bare copper(111), full inhibitor layer of trichloro(propyl)silane (bound by Si(nPr)Cl3 → SiC3H7Cl2* + Cl*), 1.48 nm² cell, 2.0 molecules per nm² / r2SCAN+rVV10 / mean surface-adsorbate Si-Cu bond length 2.43 Å / mean surface-adsorbate Cl-Cu bond length 2.62 Å / mean qB of the largest adsorbed fragment of each molecule -0.13 e / change in surface dipole moment per simulation cell from the uninhibited surface (positive when its positive end faces outward) 0.34 e Å